## rhombohedral Ba3Nb2O8(0001) contacted by MoSi2-type TaNi2(001)
r2SCAN+rVV10 with HSE06 band edges results
remark: this method failed a lab check: a barrier's change between two metals on one substrate
electron Schottky barrier: 1.80 eV
hole Schottky barrier: 4.39 eV

## I4/mmm TiAl3(101) on P42/mnm MnF2(101)
r2SCAN+rVV10 with HSE06 band edges results
remark: this method failed a lab check: a barrier's change between two metals on one substrate
electron Schottky barrier: 1.99 eV
hole Schottky barrier: 2.83 eV

## Y substituting for Ti at the TiSi(001)/Si(111) interface, 1.95×10¹⁴ cm⁻²
r2SCAN results
remark: an idealized interface; this method failed its lab check
Schottky barrier height for electrons: 0.31 eV
SBH for holes: 0.46 eV

## interface between Bi(0001) and K-terminated KMgF3(001)
r2SCAN+rVV10 with HSE06 band edges results
electron Schottky barrier: 5.55 eV

## BAs(001) covered by Pb
r2SCAN with HSE06 band edges results
remark: this method failed a lab check: a barrier's change between two contacts on one III–V crystal; this method failed a lab check: a barrier's change between two nitrides or other such compounds on Si or Ge
electron Schottky barrier: 1.42 eV
hole Schottky barrier: 0.34 eV

## orthorhombic Ag3PS4(110) contacted by 1T'-MoTe2(001)
r2SCAN+rVV10 with HSE06 band edges results
remark: this method failed a lab check: a barrier's change between two metals on one substrate
electron Schottky barrier: 1.69 eV
hole Schottky barrier: 0.60 eV

## Ti2Ga3 on Ge(001)
r2SCAN with HSE06 band edges results
remark: this method failed its lab check
electron Schottky barrier: 0.44 eV
hole Schottky barrier: 0.21 eV

## interface between Ni(111) and rutile-structured TiO2(101)
r2SCAN+rVV10 with HSE06 band edges results
electron Schottky barrier: 0.59 eV
experiment: Ni on TiO2 (rutile): Schottky barrier for electrons 1.1 eV (film, 298 K, effective barrier, thermally grown oxide on Ti, current-voltage)

## AlN(000-1) covered by PdSi
r2SCAN with HSE06 band edges results
remark: this method failed its lab check
electron Schottky barrier: 2.07 eV
hole Schottky barrier: 3.54 eV

## Be in place of In at the interface of Au(001) on InP(001), 1.43×10¹⁴ per cm²
r2SCAN results
remark: an idealized interface; this method failed its lab check on Si and Ge
Schottky barrier height for electrons: 0.83 eV
SBH for holes: 0.20 eV

## junction between (110)-oriented PtSi and (111)-oriented Si
HSE06 results
remark: an idealized interface; the same calculation in r2SCAN failed its lab check
Schottky barrier height for electrons: 0.56 eV
SBH for holes: 0.59 eV

## tetragonal ScVO4(101) contacted by rhombohedral As(0001)
r2SCAN+rVV10 with HSE06 band edges results
remark: this method failed a lab check: a barrier's change between two metals on one substrate
electron Schottky barrier: 1.59 eV
hole Schottky barrier: 2.55 eV